First-principles data

LDA predicts that Cd2Zn2SSe3 (space group Pm) has a theoretical minimum direct band gap of 0.641 eV. GW (G0W0@PBE) predicts that wurtzite aluminum nitride (pressurized to 2.5 GPa) has a theoretical minimum direct band gap of 5.894 eV. In experiments on AlN (wurtzite, P63mc) at ambient pressure, the band gap is 6.2 eV (298 K). LDA predicts that ZrHfPb₂O₆ (space group #123) (pressurized to 16 GPa) has a theoretical minimum direct band gap of 2.360 eV. PBE+D3(BJ) predicts that antimonselite (antimony triselenide) (ε_biax = +1% in the (100) plane) has a theoretical minimum direct band gap of 0.828 eV. Experimentally, unstrained Sb2Se3 (orthorhombic, Pnma) has a smallest direct gap of 1.17 eV (298 K).